DFT results

formula  system  functional  remark  (+2/+1) charge transition level above the VBM of amorphous In2O3 [eV]
single oxygen vacancy with an added NH unit near the amorphous HfO2/amorphous In2O3 heterointerface  2.0 Å into the amorphous HfO2 from interface 1  r2SCAN meta-GGA  one site in one model; one charge is only metastable; the passivant doesn't stay bonded at the defect; includes a wider rearrangement of the stack; the same calculation in HSE06 missed its lab check  1.50